Simulation summary

| Crystal | Space group | Functional | Remark | Heat of formation [eV/atom] |
|---|---|---|---|---|
| In7Sn5 | Pmm2, #25 | PBEsol | - | 0.00 |
| Pt3CuSi6 | R-3m, #166 | vdW-DF-C09 | doubtful: it includes the strain energy of another functional's geometry | -0.32 |
| Zr5Cu2Al | I4/mmm, #139 | PET-OMat-S (machine-learned potential) | - | -0.22 |
| Ta3W2CN4 | P3m1, #156 | PBEsol | - | -0.88 |
| In5P2BiSb2 | R3m, #160 | SevenNet-0 (machine-learned potential) | - | -0.08 |
| Co2PdCu2 | C2/m | optPBE-vdW | doubtful: it includes the strain energy of another functional's geometry | 0.10 |
| Pb3Zn2S5 | I4/mmm | PBEsol | - | -0.47 |
| Ta2Mn4GeSi | P4/mmm, #123 | r2SCAN | doubtful: it relaxed to a cell whose proportions differ from the given one's by over 8% | -0.13 |